Simulation summary

Pb2CGe (space group R3m, No. 160) by PBEsol → volume 24.7 Å³ per atom